{"formula": "4H-SiC", "case": "hydrogen–boron complex (H_i–B_Si), 4H polytype, charge -1, spin 1/2, on the hexagonal site of Si, about C3v symmetry, nucleus: C with 4 Si at 1.88 to 1.89 Å, 3.55 Å from the atom with the most spin, mean of 3 alike", "xc": "HSE06 hybrid DFT", "principal ¹³C hyperfine coupling constant of smallest magnitude [MHz]": 17.2, "intermediate-magnitude principal value of the ¹³C hyperfine tensor [MHz]": 17.4, "¹³C hyperfine tensor eigenvalue with the largest absolute value [MHz]": 18.0, "core-polarization contribution to the ¹³C isotropic hyperfine coupling constant [MHz]": 0.58}
{"formula": "C", "sg": "Fd-3m", "case": "vacancy of C next to interstitial H, charge -2, spin 1/2, about Cs symmetry, nucleus: C with 4 C at 1.48 to 1.55 Å, 1.48 Å from the atom with the most spin, mean of 2 alike, the higher in isotropic coupling's size of 2 such", "xc": "HSE06 hybrid DFT", "principal ¹³C hyperfine coupling constant of smallest magnitude [MHz]": -13.7, "intermediate-magnitude principal value of the ¹³C hyperfine tensor [MHz]": -15.8, "¹³C hyperfine tensor eigenvalue with the largest absolute value [MHz]": -16.3, "core-polarization contribution to the ¹³C isotropic hyperfine coupling constant [MHz]": 1.86}
{"formula": "beta-Si3N4", "case": "carbon–carbon complex (C_Si–C_N), charge +2, spin 1/2, on the N site with 3 Si at a mean 1.73 Å, about Cs symmetry, nucleus: C with 2 N at 1.36 Å and 1 C at 1.47 Å, part of the defect, 1.47 Å from the atom with the most spin", "xc": "HSE06 hybrid DFT", "principal ¹³C hyperfine coupling constant of smallest magnitude [MHz]": -31.8, "intermediate-magnitude principal value of the ¹³C hyperfine tensor [MHz]": -33.9, "¹³C hyperfine tensor eigenvalue with the largest absolute value [MHz]": -37.7, "core-polarization contribution to the ¹³C isotropic hyperfine coupling constant [MHz]": 3.09}
{"formula": "α-quartz SiO2", "case": "nitrogen–carbon complex (N_O–C_O), charge 0, spin 1/2, about C1 symmetry, nucleus: C with 1 N at 1.45 Å and 2 Si at 1.86 to 1.87 Å, part of the defect and with the most spin", "xc": "HSE06 hybrid DFT", "principal ¹³C hyperfine coupling constant of smallest magnitude [MHz]": 6.55, "intermediate-magnitude principal value of the ¹³C hyperfine tensor [MHz]": 8.06, "¹³C hyperfine tensor eigenvalue with the largest absolute value [MHz]": 192, "core-polarization contribution to the ¹³C isotropic hyperfine coupling constant [MHz]": -71.3}
{"formula": "α-Al2O3", "sg": "R-3c", "case": "nitrogen–carbon complex (N_O–C_Al), charge -1, spin 1/2, about C1 symmetry, nucleus: C with 1 N at 1.38 Å and 2 O at 1.44 Å, part of the defect and with the most spin", "xc": "HSE06 hybrid DFT", "remark": "this charge is never the stable one", "principal ¹³C hyperfine coupling constant of smallest magnitude [MHz]": 225, "intermediate-magnitude principal value of the ¹³C hyperfine tensor [MHz]": 226, "¹³C hyperfine tensor eigenvalue with the largest absolute value [MHz]": 453, "core-polarization contribution to the ¹³C isotropic hyperfine coupling constant [MHz]": -84.6}
{"formula": "ZnO", "case": "carbon substituting for oxygen, charge +1, spin 3/2, about C3v symmetry, nucleus: C with 4 Zn at 2.14 to 2.17 Å, part of the defect and with the most spin", "xc": "HSE06 hybrid DFT", "remark": "this charge is never the stable one", "principal ¹³C hyperfine coupling constant of smallest magnitude [MHz]": 20.4, "intermediate-magnitude principal value of the ¹³C hyperfine tensor [MHz]": 20.4, "¹³C hyperfine tensor eigenvalue with the largest absolute value [MHz]": 21.1, "core-polarization contribution to the ¹³C isotropic hyperfine coupling constant [MHz]": -75.4}
{"formula": "β-Ga2O3", "sg": "C2/m", "case": "C on O's site, charge +3, spin 1/2, on the O site with 3 Ga at a mean 1.91 Å, about C1 symmetry, nucleus: C with 2 O at 1.37 to 1.40 Å and 1 Ga at 2.01 Å, part of the defect and with the most spin", "xc": "HSE06 hybrid DFT", "remark": "this charge is never the stable one", "principal ¹³C hyperfine coupling constant of smallest magnitude [MHz]": 55.4, "intermediate-magnitude principal value of the ¹³C hyperfine tensor [MHz]": 55.7, "¹³C hyperfine tensor eigenvalue with the largest absolute value [MHz]": 263, "core-polarization contribution to the ¹³C isotropic hyperfine coupling constant [MHz]": -79.6}